Calculated properties

## Ag2Tl (Cmcm)
OFR2 results
density of electronic states g(E) within roughly 0.2 eV on either side of the Fermi level: 0.275 states/eV per atom

## MnCrAl$_6$ (P4/mmm)
DFT-PBEsol results
density of electronic states g(E) within roughly 0.2 eV on either side of the Fermi level: 0.288 states/eV per atom
spin polarization near E$_F$: 61.92 %
maximum local spin moment: 1.619 μB
magnetocrystalline anisotropy energy E$_{MCA}$ (positive favors an easy axis): -0.006 meV/atom
volumetric magnetocrystalline anisotropy K$_{mc}$ (positive for easy axis, negative for easy plane): -0.071 MJ/m³
orbital magnetic moment μ$_L$ of the most magnetic species: 0.010 μB

## NpH2 (Fm-3m), +2.4% biaxial strain in the (001) plane, other dimensions held
TASK results
remark: not the ground state
density of electronic states g(E) within roughly 0.2 eV on either side of the Fermi level: 1.279 states/eV per atom
mean magnitude of the group velocity on the Fermi surface: 1.507 10⁵ m/s
spin polarization near E$_F$: 82.67 %
maximum local spin moment: 4.110 μB

## Nb$_3$Ru$_4$In (R$\bar{3}$m), biaxial ε$_∥$ = -1.5%, (0001) plane
HSE12s results
density of electronic states g(E) within roughly 0.2 eV on either side of the Fermi level: 0.582 states/eV per atom
E$_{strain}$: 9.591 meV/atom
half-trace of the in-plane stress tensor (compression negative): -6.776 GPa

## SrBaZrVO$_6$ (F$\bar{4}$3m)
DFT-r2SCAN results
density of electronic states g(E) within roughly 0.2 eV on either side of the Fermi level: 0.345 states/eV per atom
spin polarization near E$_F$: 100 %
maximum local spin moment: 0.979 μB

## Hf3TiPt6 (Amm2), +0.5% biaxial strain in the (001) plane
mBEEF results
density of electronic states g(E) within roughly 0.2 eV on either side of the Fermi level: 0.475 states/eV per atom

## TiFePtNi (P4mm), lattice fixed to that of MnFePtNi
DFT-r2SCAN results
density of electronic states g(E) within roughly 0.2 eV on either side of the Fermi level: 0.982 states/eV per atom
mean magnitude of the group velocity on the Fermi surface: 2.887 10⁵ m/s
spin polarization near E$_F$: -53.60 %
maximum local spin moment: 3.055 μB

## BaSrRhSn (R3m)
DFT-PBEsol results
density of electronic states g(E) within roughly 0.2 eV on either side of the Fermi level: 1.058 states/eV per atom
mean magnitude of the group velocity on the Fermi surface: 2.911 10⁵ m/s

## Au$_9$Li (Pmmm)
HISS results
density of electronic states g(E) within roughly 0.2 eV on either side of the Fermi level: 0.211 states/eV per atom

## MAX-phase Nb$_2$GaC, uniaxially strained by +2.4% along [11$\bar{2}$0]
DFT-r2SCAN results
density of electronic states g(E) within roughly 0.2 eV on either side of the Fermi level: 0.437 states/eV per atom
E$_{strain}$: 6.248 meV/atom
uniaxial stress (tension positive): 5.676 GPa

## L12 CoPt$_3$, uniaxially strained by +0.5% along [001]
WC results
density of electronic states g(E) within roughly 0.2 eV on either side of the Fermi level: 1.382 states/eV per atom
mean magnitude of the group velocity on the Fermi surface: 3.324 10⁵ m/s
spin polarization near E$_F$: -39.70 %
maximum local spin moment: 1.876 μB
magnetocrystalline anisotropy energy E$_{MCA}$ (positive favors an easy axis): 0.024 meV/atom
volumetric magnetocrystalline anisotropy K$_{mc}$ (positive for easy axis, negative for easy plane): 0.271 MJ/m³
experiment: CoPt3 (phase not stated): magnetic anisotropy constant = 0.38 MJ/m³ (uniaxial perpendicular Ku, polycrystalline MBE film grown on silica at 300 C); unstrained CoPt3 (Cu3Au type, Pm-3m): ordered moment = 1.64 μB (for Co, atomically ordered)

## TiMn$_2$S$_6$ (P$\bar{3}$m1)
mBEEF results
density of electronic states g(E) within roughly 0.2 eV on either side of the Fermi level: 0.089 states/eV per atom
spin polarization near E$_F$: 6.70 %
maximum local spin moment: 3.170 μB

## VRhCoIr (Pmmm)
PBEsol+SOC results
density of electronic states g(E) within roughly 0.2 eV on either side of the Fermi level: 0.630 states/eV per atom

## Y$_3$Hg$_4$Al$_2$ (C2/m)
r²SCAN+SOC results
density of electronic states g(E) within roughly 0.2 eV on either side of the Fermi level: 0.486 states/eV per atom

## Ni$_3$AlZn$_2$Ga (C2/m), biaxial ε$_∥$ = -0.8%, (010) plane
DFT-PBEsol results
density of electronic states g(E) within roughly 0.2 eV on either side of the Fermi level: 0.504 states/eV per atom
E$_{strain}$: 1.581 meV/atom
half-trace of the in-plane stress tensor (compression negative): -2.273 GPa

## rock-salt CdTe (Fm-3m), +1.5% biaxial strain in the (111) plane
optB88-vdW results
density of electronic states g(E) within roughly 0.2 eV on either side of the Fermi level: 0.505 states/eV per atom
mean magnitude of the group velocity on the Fermi surface: 5.456 10⁵ m/s